{"compound": "Ba2Bi2O7", "space_group": "C2/m", "method": "r²SCAN", "⟨d⟩ from the Bi site to its 4 NNs [Å]": 2.021}